formula & space group & functional & remark & heat of formation [eV per atom] \\
\hline
AlGa3N3P & Pm, #6 & SevenNet-l3i5 (machine-learned potential) & - & -0.43 \\
Ti3Sn5O16 & C2, #5 & HSE06 & - & -2.27 \\
ordered VZn0.5Hg1.5Ga & Fmmm, #69 & HSE06 & - & 0.16 \\
ScAu2Zn2Ga & P-3m1, #164 & r2SCAN+SOC & doubtful: it includes the strain energy of another functional's geometry & -0.45 \\
Ba4SbAsH2 & Imma, #74 & PET-MAD-S 1.6 (machine-learned potential) & - & -1.10 \\
PdAl4Si & I4_1/amd, #141 & PBEsol & - & -0.33 \\
Y2ScAg3S6 & P31m & PBEsol & - & -1.33 \\
Ru6Ta3Mo3Ni4 & Fmm2, #42 & N12 & doubtful: it includes the strain energy of another functional's geometry & 0.00 \\